DFT (r2SCAN) predicts that orthorhombic AgCa2CuO4 (Cmce) has a calculated band gap of 0.1 eV. hybrid DFT (HSE06) predicts that tetragonal LiSc3Se4 (I4/mmm) has a calculated band gap of 0.0 eV.